{"compound": "amorphous Si3N4 with 4.3 NH2 and 4.3 NH per nm²", "system": "reaction [CH3O3S]* + HfCl4 → Cl* + [CH3O3S]HfCl3 at a full inhibitor layer of methanesulfonic acid (bound by MeSO3H + NH2* → CH3SO3* + NH3; 3.4 per nm²), 1.16 nm² cell, gas at 10 Pa", "method": "transition-state theory on r2SCAN+rVV10", "remark": "not checked against measurements; from a constrained structure, not a true saddle; its edge-sharing tetrahedra may be unusually reactive; one patch of a glass that a learned potential made; the slab has a lower form; with estimated vibrations", "log10(r_net / s⁻¹) per site at 150 °C, competing reactions neglected": -10.8, "log10(r_net / s⁻¹) per site at 250 °C, competing reactions neglected": -6.5, "log10(r_net / s⁻¹) per site at 350 °C, competing reactions neglected": -5.2}
{"compound": "clean Ru(0001)", "system": "reaction [C4H10O3P]H* + HfCl4 → [C4H10O3P]HfCl3* + HCl at a full inhibitor layer of butylphosphonic acid (bound by BuPO3H2 → PC4H10O3* + ½ H2; 5.7 per nm²), less one molecule per cell,, surface cell area 1.57 nm², p = 10 Pa", "method": "transition-state theory on rev-vdW-DF2//r2SCAN+rVV10", "remark": "not checked against measurements; from a constrained structure, not a true saddle; the reference layer relaxed to a lower form; the top may be a constrained point on the way into the layer; with estimated vibrations", "log10(r_net / s⁻¹) per site at 150 °C, competing reactions neglected": -20.1, "log10(r_net / s⁻¹) per site at 250 °C, competing reactions neglected": -16.3, "log10(r_net / s⁻¹) per site at 350 °C, competing reactions neglected": -13.6}
{"compound": "clean W(110)", "system": "reaction [C2H3O2]* + MoOCl4 → Cl* + [C2H3O2]MoOCl3* at a full inhibitor layer of acetic acid (bound by AcOH → C2H3O2* + ½ H2; 7.4 per nm²), surface cell area 1.48 nm², p = 10 Pa", "method": "transition-state theory on optB88-vdW//r2SCAN+rVV10", "remark": "not checked against measurements; each molecule is taken to wait as the bound ion; from a constrained structure, not a true saddle; its electronic state is in doubt; the adsorbed precursor is ionized, so this holds only at about one per cell; the final products' energy is unknown; with estimated vibrations", "log10(r_net / s⁻¹) per site at 250 °C, competing reactions neglected": -30.5, "log10(r_net / s⁻¹) per site at 400 °C, competing reactions neglected": -21.1, "log10(r_net / s⁻¹) per site at 550 °C, competing reactions neglected": -15.8}
{"compound": "clean Mo(110)", "system": "reaction Mo(NtBu)2(NMe2)2 → Mo(NtBu)(NMe2)2* + NtBu* (Mo(NtBu)2(NMe2)2 = bis(tert-butylimido)bis(dimethylamido)molybdenum) at a full inhibitor layer of butylphosphonic acid (bound by BuPO3H2 → PC4H10O3* + ½ H2; 5.9 per nm²), surface cell area 1.54 nm², p = 10 Pa", "method": "transition-state theory on rev-vdW-DF2//r2SCAN+rVV10", "remark": "not checked against measurements; a structure isn't fully relaxed; a surface atom is drawn up, over an unknown barrier; from a constrained structure, not a true saddle; its electronic state is in doubt; the final products' energy is unknown; with estimated vibrations", "log10(r_net / s⁻¹) per site at 150 °C, competing reactions neglected": -92.3, "log10(r_net / s⁻¹) per site at 250 °C, competing reactions neglected": -75.9, "log10(r_net / s⁻¹) per site at 350 °C, competing reactions neglected": -64.7}
{"compound": "OH-terminated amorphous Al2O3 (7.2 OH nm⁻²)", "system": "reaction AlMe3 → AlMe2* + Me* (AlMe3 = trimethylaluminium), surface cell area 1.11 nm², p = 10 Pa", "method": "transition-state theory on rev-vdW-DF2//r2SCAN+rVV10", "remark": "this method missed its lab check on sticking probabilities; includes a surface proton's move; one patch of a glass that a learned potential made; other bonds change too; the product can fall back, so it assumes a further step that takes 1 s; the slab has a lower form; with estimated vibrations", "log10(r_net / s⁻¹) per site at 150 °C, competing reactions neglected": 0.7, "log10(r_net / s⁻¹) per site at 250 °C, competing reactions neglected": 0.0, "log10(r_net / s⁻¹) per site at 350 °C, competing reactions neglected": -2.3, "log10(r_net / s⁻¹) per site at 450 °C, competing reactions neglected": -4.1}
{"compound": "pristine TiN(100)", "system": "reaction RuCp2 → C10H9Ru* + H* (by C-H scission, on the surface's metal atoms; RuCp2 = bis(cyclopentadienyl)ruthenium) at a full inhibitor layer of acetylacetone (enol) (bound by Hacac → C5H7O2* + ½ H2; 3.4 per nm²), surface cell area 1.78 nm², p = 10 Pa", "method": "transition-state theory on rev-vdW-DF2//r2SCAN+rVV10", "remark": "not checked against measurements; from a constrained structure, not a true saddle; the final products' energy is unknown; with estimated vibrations", "log10(r_net / s⁻¹) per site at 150 °C, competing reactions neglected": -61.7, "log10(r_net / s⁻¹) per site at 250 °C, competing reactions neglected": -49.8, "log10(r_net / s⁻¹) per site at 350 °C, competing reactions neglected": -41.7}
{"compound": "OH-terminated amorphous SiO2 (4.1 OH nm⁻²)", "system": "reaction O-[C3H9Si]* + WF6 → O-WF5* + [C3H9Si]F at a full inhibitor layer of (dimethylamino)trimethylsilane (bound by SiMe3(NMe2) + H* → SiC3H9* + C2H7N; 2.8 per nm²), surface cell area 1.45 nm², p = 10 Pa", "method": "transition-state theory on ωB97M-V//r2SCAN+rVV10", "remark": "not checked against measurements; one patch of a glass that a learned potential made; the slab has a lower form; with estimated vibrations", "log10(r_net / s⁻¹) per site at 250 °C, competing reactions neglected": -12.2, "log10(r_net / s⁻¹) per site at 400 °C, competing reactions neglected": -9.7, "log10(r_net / s⁻¹) per site at 550 °C, competing reactions neglected": -8.1}
{"compound": "(0001) surface of wurtzite CoO bearing 5.7 bridging OH groups per square nanometre, representing cobalt native oxide", "system": "reaction O-H* + Mo(NMe2)4 → O-Mo(NMe2)3* + HNMe2 (Mo(NMe2)4 = tetrakis(dimethylamido)molybdenum), surface cell area 1.40 nm², p = 10 Pa", "method": "transition-state theory on rev-vdW-DF2//r2SCAN+rVV10", "remark": "this method missed its lab check on sticking probabilities; a spin crossing wasn't calculated; an electron probably moves on adsorption; includes a rearrangement of the surface; its electronic state is in doubt; this method nearly closes the oxide's gap", "log10(r_net / s⁻¹) per site at 150 °C, competing reactions neglected": 1.3, "log10(r_net / s⁻¹) per site at 250 °C, competing reactions neglected": 3.4, "log10(r_net / s⁻¹) per site at 350 °C, competing reactions neglected": 3.8, "log10(r_net / s⁻¹) per site at 450 °C, competing reactions neglected": 2.9}
{"compound": "clean Cu(111)", "system": "reaction Ru(tmm)(CO)3 → Ru(tmm)(CO)2* + CO* (Ru(tmm)(CO)3 = tricarbonyl(trimethylenemethane)ruthenium) at a full inhibitor layer of hexanethiol (bound by HexSH → C6H13S* + ½ H2; 6.1 per nm²), surface cell area 1.48 nm², p = 10 Pa", "method": "transition-state theory on optB88-vdW//r2SCAN+rVV10", "remark": "not checked against measurements; a surface atom is drawn up, over an unknown barrier; from a constrained structure, not a true saddle; the final products' energy is unknown; with estimated vibrations", "log10(r_net / s⁻¹) per site at 150 °C, competing reactions neglected": -98.2, "log10(r_net / s⁻¹) per site at 250 °C, competing reactions neglected": -79.5, "log10(r_net / s⁻¹) per site at 350 °C, competing reactions neglected": -66.9}
{"compound": "OH-terminated amorphous HfO2 (6.7 OH nm⁻²)", "system": "reaction SiH3Me → SiH2Me* + H* (SiH3Me = methylsilane), surface cell area 1.19 nm², p = 10 Pa", "method": "transition-state theory on optB88-vdW//r2SCAN+rVV10", "remark": "r2SCAN+rVV10 missed its lab check on sticking probabilities; one patch of a glass that a learned potential made; the product can fall back, so it assumes a further step that takes 1 s; the product is barely a minimum; with estimated vibrations", "log10(r_net / s⁻¹) per site at 150 °C, competing reactions neglected": -17.1, "log10(r_net / s⁻¹) per site at 250 °C, competing reactions neglected": -16.5, "log10(r_net / s⁻¹) per site at 350 °C, competing reactions neglected": -16.0, "log10(r_net / s⁻¹) per site at 450 °C, competing reactions neglected": -15.7}
{"compound": "Si(100)-(2×1), with one H on each dimer atom", "system": "reaction SiCl4 → SiCl3* + Cl* (opening one of the surface's Si-Si bonds), 1.18 nm² cell, gas at 10 Pa", "method": "transition-state theory on optB88-vdW//r2SCAN+rVV10", "remark": "r2SCAN+rVV10 missed its lab check on sticking probabilities; other bonds change too; with estimated vibrations", "log10(r_net / s⁻¹) per site at 150 °C, competing reactions neglected": -19.3, "log10(r_net / s⁻¹) per site at 250 °C, competing reactions neglected": -15.5, "log10(r_net / s⁻¹) per site at 350 °C, competing reactions neglected": -13.0, "log10(r_net / s⁻¹) per site at 450 °C, competing reactions neglected": -11.1}
{"compound": "clean Co(0001)", "system": "reaction Hf(NMe2)4 → C8H23HfN4* + H* (by C-H scission; Hf(NMe2)4 = tetrakis(dimethylamido)hafnium) at a full inhibitor layer of acetic acid (bound by AcOH → C2H3O2* + ½ H2; 6.8 per nm²), surface cell area 1.47 nm², p = 10 Pa", "method": "transition-state theory on optB88-vdW//r2SCAN+rVV10", "remark": "not checked against measurements; a product has no bond to the surface, and might desorb; assumes that the H is carried off; the inhibitors move aside, over an unknown barrier; with estimated vibrations", "log10(r_net / s⁻¹) per site at 150 °C, competing reactions neglected": -19.0, "log10(r_net / s⁻¹) per site at 250 °C, competing reactions neglected": -16.4, "log10(r_net / s⁻¹) per site at 350 °C, competing reactions neglected": -14.6}
{"compound": "Ge(100)-(2×1), with one H on each dimer atom", "system": "reaction Ge-H* + BCl3 → Ge-Cl* + BHCl2, 1.28 nm² cell, gas at 10 Pa", "method": "transition-state theory on ωB97M-V//r2SCAN+rVV10", "remark": "r2SCAN+rVV10 missed its lab check on sticking probabilities", "log10(r_net / s⁻¹) per site at 150 °C, competing reactions neglected": -3.5, "log10(r_net / s⁻¹) per site at 250 °C, competing reactions neglected": -2.8, "log10(r_net / s⁻¹) per site at 350 °C, competing reactions neglected": -2.2, "log10(r_net / s⁻¹) per site at 450 °C, competing reactions neglected": -1.8}
{"compound": "OH-terminated amorphous Ta2O5 (4.7 OH nm⁻²)", "system": "reaction O-H* + MoOCl4 → O-MoOCl3* + HCl, surface cell area 1.27 nm², p = 10 Pa", "method": "transition-state theory on optB88-vdW//r2SCAN+rVV10", "remark": "r2SCAN+rVV10 missed its lab check on sticking probabilities; a lower path may exist; a proton moves first, over the path's highest saddle; includes a surface proton's move; one patch of a glass that a learned potential made; other bonds change too; the slab has a lower form", "log10(r_net / s⁻¹) per site at 150 °C, competing reactions neglected": 4.2, "log10(r_net / s⁻¹) per site at 250 °C, competing reactions neglected": 4.2, "log10(r_net / s⁻¹) per site at 350 °C, competing reactions neglected": 4.1, "log10(r_net / s⁻¹) per site at 450 °C, competing reactions neglected": 4.1}